ordered AlAs0.75Sb0.25 (I-42m) was studied in WC, where its E_form equals -0.36 eV/atom.

Within LDA, Mo2 Se2 Te4 V1 (P3m1) (remark: doubtful: it includes the strain energy of another functional's geometry) is found to have an E_form of -0.40 eV/atom.

Within WC, Tl2PdF3Br (Amm2) is found to have an E_form of -1.36 eV/atom.

Within GGA-PBEsol, the Ti-Fe-Co-In compound TiFeCoIn (F-43m) is found to have an E_form of -0.23 eV/atom.

C1 La1 Nb2 Si2 (P4/mmm) was studied in r²SCAN, where its E_form equals -0.69 eV/atom.

Within LDA, NbWTe5 (niobium tungsten telluride) (P21/m) (remark: doubtful: it includes the strain energy of another functional's geometry) is found to have an E_form of -0.18 eV/atom.

Within SevenNet-0+D3(BJ) (machine-learned potential), Al3 P4 S12 Sc1 Se4 (P1) is found to have an E_form of -0.66 eV/atom.

the Sc-Co-Sn compound Sc5Co4Sn (P4/mmm) was studied in optPBE-vdW, where its E_form equals -0.44 eV/atom.

Rb3NbO4 (rubidium niobium oxide) (I-42m) was studied in SCAN (remark: doubtful: it includes the strain energy of another functional's geometry), where its E_form equals -2.38 eV/atom.

Within PET-MAD-S 1.6 (machine-learned potential), Bi1 Cu2 F4 S2 Sb1 (Amm2) is found to have an E_form of -1.40 eV/atom.

the Pt-Ni compound Pt5Ni (Cmmm) was studied in GGA-PBEsol, where its E_form equals -0.04 eV/atom.

Within optPBE-vdW, the Ta-Co-Ni-Al compound TaCoNiAl5 (Pmm2) is found to have an E_form of -0.34 eV/atom.

Within RPA@PBEsol, Ti3Ir (Fm-3m) (remark: not the ground state; doubtful: it includes the strain energy of another functional's geometry) is found to have an E_form of -0.51 eV/atom.

Within rev-vdW-DF2, C3H5NO2 (P-1) (remark: doubtful: it includes the strain energy of another functional's geometry) is found to have an E_form of -0.48 eV/atom.

Cd1 Li2 Si1 Te4 (I-42m) was studied in GGA-PBEsol, where its E_form equals -0.47 eV/atom.

the Ti-Ta-Mo-Cu compound Ti2TaMoCu2 (P4mm) was studied in HSE, where its E_form equals -0.14 eV/atom.

the Y-Pt-Mn compound YPtMn (Pmma) was studied in GGA-PBEsol (remark: not the ground state), where its E_form equals -0.40 eV/atom.

Within rMS-RPBEl, Na2MgH4 (sodium magnesium hydride) (I4/mmm) is found to have an E_form of -0.19 eV/atom.

Within r²SCAN, Bi2 S2 Se1 (Pnnm) is found to have an E_form of -0.37 eV/atom.

U3As4 (uranium arsenide) (I-43d) was studied in r²SCAN, where its E_form equals -1.10 eV/atom. In experiments on it, the formation enthalpy is -720 kJ/mol (298.15 K).

Within GGA-PBEsol, BeZnHgSe3 (beryllium zinc mercury selenide) (Cm) is found to have an E_form of -0.52 eV/atom.

Within r2SCAN+rVV10+SOC, Sb2Se3S (Cm) (remark: doubtful: it includes the strain energy of another functional's geometry) is found to have an E_form of -0.26 eV/atom.

Within optB88-vdW, Pd4Ir4Si3Ge (I4mm) (remark: doubtful: it includes the strain energy of another functional's geometry) is found to have an E_form of -0.37 eV/atom.

MnFe5Cd4 (P4/mmm) was studied in HSE (remark: doubtful: it includes the strain energy of another functional's geometry), where its E_form equals 0.46 eV/atom.